## Ga4Al3N4Sb3 [#8]
DFT (LDA) results
remark: doubtful: it includes the strain energy of another functional's geometry
formation energy from the elements: -0.4 eV per atom

## Li2CoMn3O8 [#166]
DFT-PBE results
largest atomic spin magnetic moment: 2.249 Bohr magnetons